## (11-20) rhombohedral Li2CaAg2As2 surface in #166, 11.0-Å-thick slab
r2SCAN results
mean distance to the closest neighbouring atom: 2.643 Å
distance between the top and bottom atomic planes of the slab: 9.154 Å
min. internuclear distance: 2.538 Å

## (10-11) rhombohedral Sn4SbP2 surface in #166, 10.5-Å-thick slab
r2SCAN results
surface energy γ: 0.43 J/m^2